DFT results

r²SCAN gives ErCoC2 (Amm2) a reflectance dip wavelength of 540 nm and a reflectance at the dip of 34 %.